## Pt6NiTa (space group Fmmm)
r²SCAN results
states at the Fermi level per eV per atom of its element (Ta 5d): 0.30
states at the Fermi level per eV per atom of its element (Ni 3d): 1.25
states at the Fermi level per eV per atom of its element (Pt 5d): 0.56

## PtNi3 (space group I4/mmm)
r²SCAN results
states at the Fermi level per eV per atom of its element (Ni 3d): 1.38
states at the Fermi level per eV per atom of its element (Pt 5d): 0.48